Computed values

isolated system of one neutral neon atom and one neutral scandium atom, lowest electronic state found, relative to the separate atoms by scalar-relativistic CCSD(T) (remark: not checked against measurements) -> interaction energy ΔE_int at 0.9 Å 70.48 eV, interaction energy ΔE_int at 1 Å 48.23 eV, interaction energy ΔE_int at 1.1 Å 32.76 eV, interaction energy ΔE_int at 1.2 Å 21.79 eV, interaction energy ΔE_int at 1.3 Å 14.23 eV, interaction energy ΔE_int at 1.4 Å 9.191 eV
isolated system of one neutral silver atom and one neutral iridium atom, lowest electronic state found, relative to the separate atoms by scalar-relativistic ωB97M-V (remark: not checked against measurements; lacks spin-orbit coupling, which matters here) -> interaction energy ΔE_int at 1.1 Å 168.4 eV, interaction energy ΔE_int at 1.2 Å 108.3 eV, interaction energy ΔE_int at 1.3 Å 69.82 eV, interaction energy ΔE_int at 1.4 Å 44.93 eV, interaction energy ΔE_int at 1.5 Å 28.83 eV, interaction energy ΔE_int at 1.6 Å 18.35 eV
isolated system of one neutral niobium atom and one neutral barium atom, lowest electronic state found, relative to the separate atoms by scalar-relativistic ωB97M-V (remark: not checked against measurements) -> interaction energy ΔE_int at 0.8 Å 644.9 eV, interaction energy ΔE_int at 0.9 Å 412.8 eV, interaction energy ΔE_int at 1 Å 272.5 eV, interaction energy ΔE_int at 1.1 Å 181.8 eV, interaction energy ΔE_int at 1.2 Å 122.0 eV, interaction energy ΔE_int at 1.3 Å 82.10 eV
isolated system of one neutral hydrogen atom and one neutral helium atom, lowest electronic state found, relative to the separate atoms by scalar-relativistic PBE0 (remark: not checked against measurements) -> interaction energy ΔE_int at 0.25 Å 39.17 eV, interaction energy ΔE_int at 0.3 Å 26.82 eV, interaction energy ΔE_int at 0.35 Å 19.26 eV, interaction energy ΔE_int at 0.4 Å 14.44 eV, interaction energy ΔE_int at 0.45 Å 11.23 eV, interaction energy ΔE_int at 0.5 Å 8.999 eV
isolated system of one neutral yttrium atom and one neutral hafnium atom, lowest electronic state found, relative to the separate atoms by scalar-relativistic PBE0 (remark: not checked against measurements) -> interaction energy ΔE_int at 0.35 Å 9484.9 eV, interaction energy ΔE_int at 0.4 Å 6497.8 eV, interaction energy ΔE_int at 0.45 Å 4579.4 eV, interaction energy ΔE_int at 0.5 Å 3259.2 eV, interaction energy ΔE_int at 0.6 Å 1699.2 eV, interaction energy ΔE_int at 0.7 Å 959.7 eV
an isolated pair of neutral Ga and Ba atoms, lowest electronic state found, relative to the separate atoms by scalar-relativistic ωB97M-V (remark: not checked against measurements) -> interaction energy ΔE_int at 0.7 Å 812.3 eV, interaction energy ΔE_int at 0.8 Å 489.9 eV, interaction energy ΔE_int at 0.9 Å 300.4 eV, interaction energy ΔE_int at 1 Å 191.3 eV, interaction energy ΔE_int at 1.1 Å 126.6 eV, interaction energy ΔE_int at 1.2 Å 85.97 eV
an isolated pair of neutral Sc and Se atoms, lowest electronic state found, relative to the separate atoms by scalar-relativistic CCSD(T) (remark: not checked against measurements; less sure, as one determinant describes the pair poorly) -> interaction energy ΔE_int at 1.2 Å 50.15 eV
isolated system of one neutral gallium atom and one neutral yttrium atom, lowest electronic state found, relative to the separate atoms by scalar-relativistic CCSD(T) (remark: not checked against measurements; less sure, as one determinant describes the pair poorly) -> interaction energy ΔE_int at 2.4 Å -0.720 eV
isolated system of one neutral silicon atom and one neutral xenon atom, lowest electronic state found, relative to the separate atoms by scalar-relativistic MP2 (remark: not checked against measurements) -> interaction energy ΔE_int at 1 Å 146.5 eV, interaction energy ΔE_int at 1.1 Å 103.2 eV, interaction energy ΔE_int at 1.2 Å 73.40 eV, interaction energy ΔE_int at 1.3 Å 52.02 eV, interaction energy ΔE_int at 1.4 Å 36.55 eV, interaction energy ΔE_int at 1.5 Å 25.46 eV
isolated system of one neutral nitrogen atom and one neutral manganese atom, lowest electronic state found, relative to the separate atoms by scalar-relativistic MP2 (remark: not checked against measurements) -> interaction energy ΔE_int at 0.9 Å 29.64 eV, interaction energy ΔE_int at 1 Å 15.22 eV, interaction energy ΔE_int at 1.3 Å -0.533 eV, interaction energy ΔE_int at 1.4 Å 0.045 eV
isolated system of one neutral zinc atom and one neutral technetium atom, lowest electronic state found, relative to the separate atoms by scalar-relativistic LDA (remark: not checked against measurements) -> interaction energy ΔE_int at 0.3 Å 8182.3 eV, interaction energy ΔE_int at 0.35 Å 5502.3 eV, interaction energy ΔE_int at 0.4 Å 3804.4 eV, interaction energy ΔE_int at 0.45 Å 2720.0 eV, interaction energy ΔE_int at 0.5 Å 2002.1 eV, interaction energy ΔE_int at 0.6 Å 1056.4 eV
isolated system of one neutral boron atom and one neutral cesium atom, lowest electronic state found, relative to the separate atoms by scalar-relativistic r²SCAN (remark: not checked against measurements; the basis may hold a barely bound electron too tightly) -> interaction energy ΔE_int at 0.15 Å 9031.8 eV, interaction energy ΔE_int at 0.45 Å 819.1 eV